Q: What does r²SCAN give for tetragonal Ba₂Sc₈Co₃Ir₅ [I4/mmm, no. 139]?
A: The bulk modulus B is 36 GPa.

Q: What does r2SCAN+rVV10 give for rhombohedral Mg₄PoSe₃ [R3m, no. 160]?
A: The bulk modulus B is 45 GPa.

Task: estimate the r²SCAN result for Pd4Hg5Sb [Cmmm].
Answer: bulk modulus B 83 GPa

Q: What does r²SCAN give for tetragonal InTi₂N₂ [P4/nmm, no. 129]?
A: The bulk modulus B is 121 GPa.

Q: What does r²SCAN give for CoRuAlSi [Pmma]?
A: The bulk modulus B is 228 GPa.

Q: What does r²SCAN give for trigonal PdPt₃Sn₄ [P3̄m1, no. 164]?
A: The bulk modulus B is 137 GPa.

Q: What does r²SCAN give for orthorhombic ScTa₃O₉ [Pmc2₁, no. 26]?
A: The bulk modulus B is 124 GPa.

Q: What does r²SCAN give for trigonal KNb₁₂C₈Se₈ [P3m1, no. 156]?
A: The bulk modulus B is 54 GPa.

Q: What does r²SCAN give for BaZn3Al2 [C2]?
A: The bulk modulus B is 57 GPa.

Q: What does r²SCAN give for Pd12Cu3Sb4 [P63/m]?
A: The bulk modulus B is 137 GPa.

Task: estimate the r²SCAN result for orthorhombic Ba₃LaY₈O₁₆ [Pmn2₁, no. 31].
Answer: bulk modulus B 126 GPa

Task: estimate the r2SCAN+rVV10 result for hexagonal Mg₃CdTe₄ [P6₃/mmc, no. 194].
Answer: bulk modulus B 53 GPa

Q: What does r²SCAN give for hexagonal CsHf₆Ta₆Ge₃C₆Cl₆ [P6̄2m, no. 189]?
A: The bulk modulus B is 67 GPa.

Q: What does GGA-PBEsol give for cubic UHf₃C₄ [Pm3̄m, no. 221]?
A: The bulk modulus B is 242 GPa.

Q: What does r²SCAN give for Lu4Te5 [I4/m]?
A: The bulk modulus B is 52 GPa.

Q: What does r²SCAN give for hexagonal RbSc₁₅O₄ [P6̄m2, no. 187]?
A: The bulk modulus B is 74 GPa.

Q: What does r2SCAN+U give for orthorhombic MgNi₂O₄ [Imma, no. 74]?
A: The bulk modulus B is 152 GPa.

Task: estimate the r²SCAN result for tetragonal TiSbTe [P4/nmm, no. 129].
Answer: bulk modulus B 73 GPa

Task: estimate the r²SCAN result for Hf3Ir2ZnSb4 [I-42d].
Answer: bulk modulus B 132 GPa

Task: estimate the r²SCAN result for monoclinic HfTa₂Nb₂W₁₂Os₂ [C2/m, no. 12].
Answer: bulk modulus B 286 GPa

Task: estimate the r2SCAN+U result for rhombohedral WPoO₆ [R3̄, no. 148].
Answer: bulk modulus B 70 GPa

Q: What does r²SCAN give for CaYAlO4 [Aem2]?
A: The bulk modulus B is 167 GPa.

Task: estimate the r²SCAN result for monoclinic TaIr₄Si [P2₁/m, no. 11].
Answer: bulk modulus B 315 GPa

Task: estimate the GGA-PBEsol result for V3Re4N5 [P-6m2].
Answer: bulk modulus B 396 GPa

Task: estimate the r²SCAN result for Bi2Nb3S6 [P63/mcm].
Answer: bulk modulus B 73 GPa

Q: What does r2SCAN+rVV10 give for TlSc3S5 [C2/m]?
A: The bulk modulus B is 49 GPa.

Task: estimate the r²SCAN result for AuReN2 [P-6m2].
Answer: bulk modulus B 274 GPa

Q: What does r2SCAN+rVV10 give for orthorhombic B₂ONF [Cmcm, no. 63]?
A: The bulk modulus B is 51 GPa.

Q: What does r2SCAN+rVV10 give for monoclinic Al₂SeS₂ [Cc, no. 9]?
A: The bulk modulus B is 39 GPa.

Q: What does r²SCAN give for Hf4MoN5 [I4/m]?
A: The bulk modulus B is 288 GPa.

Q: What does r²SCAN give for orthorhombic YAl₃C₃ [Pbca, no. 61]?
A: The bulk modulus B is 167 GPa.

Task: estimate the r²SCAN result for orthorhombic YScGa₂ [Cmcm, no. 63].
Answer: bulk modulus B 75 GPa